* rhombohedral LaAlO3: PET-OMAD-S (machine-learned potential) E − E(I4/mcm) -0.22 meV atom⁻¹